Calculated properties

formula  symmetry  theory  result
tetragonal Y2RhCu3Ge4  P-4m2, No. 115  r2SCAN  states at the Fermi level per eV per atom of its element (Y 4d) 0.58; states at the Fermi level per eV per atom of its element (Rh 4d) 0.90; states at the Fermi level per eV per atom of its element (Cu 3d) 0.13; states at the Fermi level per eV per atom of its element (Ge 4s) 0.060; states at the Fermi level per eV per atom of its element (Ge 4p) 0.32
monoclinic Sr2PtGe  P2_1/m, No. 11  HSE06  computed band gap 0.0 eV
BaPt2S3  P41212  r2SCAN  nearest neighbours (Pt–S) 2.32 Å; nearest neighbours (Ba–S) 3.08 Å
tetragonal Zr3Rh2  P4/mmm, No. 123  r2SCAN  states at the Fermi level 0.76 per eV per atom
Zr4CoCuAs2  Pm  r2SCAN  formation energy -0.8 eV/atom
tetragonal Li2UPuN4  I-4m2, No. 119  r2SCAN  magnetisation 0.44 T
monoclinic Nb3TeS  P2_1/m, No. 11  HSE06  computed band gap 0.0 eV
monoclinic La3Co7B2  C2/m, No. 12  r2SCAN  volume 14 Å³/atom
orthorhombic HfNb2Si  Cmcm, No. 63  r2SCAN  unscreened plasma energy of free electrons 3.14 eV; least unscreened plasma energy over polarisations 2.69 eV; lowest plasmon 18.90 eV; sunlight absorbed by an opaque piece 44 %; daylight through a 10 nm film 21 %; width of hyperbolic range 0.00 eV
rocksalt lanthanum antimonide  -  r2SCAN+rVV10  colour CIELAB (L*) 67; colour CIELAB (a*) -1; colour CIELAB (b*) -1; colour CIELAB (C*) 2
triclinic C10H4Cl5NO2S  P-1, No. 2  r2SCAN+rVV10  nearest neighbours (C–H) 1.08 Å; nearest neighbours (O–N) 1.23 Å; nearest neighbours (C–C) 1.34 Å; nearest neighbours (C–Cl) 1.70 Å; nearest neighbours (C–S) 1.73 Å
HfZr3Sb4  R3  r2SCAN  reflectance (450 nm) 44 %; reflectance (550 nm) 46 %; reflectance (633 nm) 47 %; reflectance (650 nm) 48 %